Within GGA-PBE, TaNbO5 (Pmm2) is found to have a CBM effective mass of 0.61 m₀.
Within GGA-PBE, C₄Hf₃Nb (Pm-3m, no. 221) (remark: doubtful) is found to have an electronic DOS g(E_F) of 0.193 states/eV per atom.
Within GGA-PBE, TaNiSi (Pnma) is found to have a formation energy of -0.69 eV atom⁻¹.
Within RPBE, CaPd2ZrSn2 (R3m) (remark: doubtful: it includes the strain energy of another functional's geometry) is found to have a formation energy of -0.64 eV atom⁻¹.